DFT results

compound; system; method; remark; thermodynamic charge-state transition energy (+2/+1) measured from the valence band top of amorphous InGaZnO4 [eV]
oxygen-vacancy–hydrogen complex near the interface of an amorphous Al2O3 film on amorphous InGaZnO4; d_int = 2.0 Å (in a-Al2O3, from interface #1); TASK; "one site in one model; a metastable level in HSE06; the passivant doesn't stay bonded at the defect; its depth differs with its charge; the same calculation in HSE06 missed its lab check"; 0.33